First-principles data

Compound	Symmetry	System	Theory	Remark	Result
ZrGeO4	C2/c	Bi substituting for Ge, 1 in 4	MACE-MPA-0 (machine-learned potential)	-	substitution energy 3.14 eV
Ba2Hf3O8	C2/m	-	SevenNet-0 (machine-learned potential)	-	cell volume per atom 16.7 Å³ per atom
Y2Ni2Al	Immm	-	r²SCAN	-	cell volume per atom 18.7 Å³ per atom
AuHgS	C2/m	(001) surface, 6.5 Å film	PET-OMAD-S (machine-learned potential)	-	E_surf 0.56 J/m^2
Sc6InGa5	Immm	neutral scandium monovacancy (next to 6 Ga, 2 In and 6 Sc), 24-site supercell	N12	-	near-Fermi-level density of states (DOS, window half-width ≈ 0.4 eV) 0.659 states/eV per atom
Ti2Pt3Cu3(10-10) surface	R32	6.1 Å thin film	PET-OMat-S (machine-learned potential)	-	E_surf 1.75 J/m^2
beta-Sr2SiO4	P21/c	Ir substituting for Si, 1 in 4	r²SCAN	-	cell spin magnetic moment 3 Bohr magnetons
LaB2C	R-3m	-	PBEsol+SOC	-	near-Fermi-level density of states (DOS, window half-width ≈ 0.4 eV) 0.301 states/eV per atom
NaSnF2Br	P21/m	-	GGA-PBEsol	-	formation energy -2.07 eV per atom
Sr4IrAu(101) surface	P4/mmm	12.7 Å thin film	HSE	doubtful: it includes the strain energy of another functional's geometry	E_surf 0.39 J/m^2
YNiGa2(001) surface	Cmcm	13.1 Å thin film	r²SCAN	-	E_surf 1.62 J/m^2
Co2Cu5Al	Pmm2	-	BEEF-vdW	-	net spin moment 0.25 μB/atom